First-principles data

Within DFT (r2SCAN), rhombohedral KPd2O3 in R-3m, rhombohedral is found to have a constant-volume specific heat capacity at 298 K of 0.396 J/(g K).
Within DFT (r2SCAN), trigonal BaSr2O3 in P-3m1, trigonal is found to have an α_a (300 K) of 13.4 10⁻⁶/K, a thermal expansion coefficient along the b axis at 300 K of 13.4 10⁻⁶/K and a c-axis CTE at 300 K of 13.5 10⁻⁶/K.
Within DFT (r2SCAN), tetragonal Li2SrGeS4 in I-42m, tetragonal (remark: signs depend on the cell's orientation) is found to have an ionic contribution to the Pockels coefficient r63 of 0.34 pm/V and an ionic contribution to the Pockels coefficient r41 of 0.02 pm/V.
Within r2SCAN+U and HSE06, SrCaMn(PO4)2 in P-1 is found to have a wavenumber of the most intense infrared band of 947 cm⁻¹, an intensity of the strongest IR band of 998 km/mol, a sum of IR intensities of 8128 km/mol and a max. polar LO freq. of 1158 cm⁻¹.
Valence-band holes in tetragonal ordered Mg0.5Cd0.5SnAs2 in I-4, tetragonal was studied in r2SCAN + spin-orbit coupling (remark: The undoped crystal's own electrons and holes change the coefficient by 10 μV/K or more up to 10¹⁸ per cm³ at 600 K and up to 10¹⁹ at 900 K, and the second set's often at heavier doping and lower temperature too. Those values, of which some even have their sign reversed, hang on the gap, and on giving electrons and holes the same relaxation time. r2SCAN usually makes a gap too narrow. HSE06 gives these bands a gap of 0.80 eV), where its maximum power factor divided by relaxation time at 300 K equals 8.9 ×10¹⁰ W/(m K² s), its maximum power factor divided by relaxation time at 600 K equals 31 ×10¹⁰ W/(m K² s) and its maximum power factor divided by relaxation time at 900 K equals 55 ×10¹⁰ W/(m K² s).
monoclinic Ba2GeS5 in Cm, monoclinic was studied in r2SCAN and r2SCAN+rVV10 (remark: signs depend on the cell's orientation), where its Pockels tensor component r31 equals 0.47 pm/V, its Pockels tensor component r42 equals 0.43 pm/V, its Pockels tensor component r51 equals 0.10 pm/V and its Pockels tensor component r53 equals -0.09 pm/V.
rhombohedral Mg2InTaO6 in R3, rhombohedral was studied in DFT (r2SCAN), where its Mg-projected mean phonon frequency equals 325 cm⁻¹, its In-projected mean phonon frequency equals 175 cm⁻¹, its Ta-projected mean phonon frequency equals 179 cm⁻¹ and its O-projected mean phonon frequency equals 452 cm⁻¹.
cubic Pb2MnWO6 in Fm-3m, cubic was studied in hybrid DFT (HSE06), where its ε_∞ equals 5.92, its refraction index equals 2.43, its birefringence δ equals 0.000, its reflectance R (hν < E_g) equals 0.174 and its electronic contribution to the polarizability equals 19.7 Å³ per formula unit.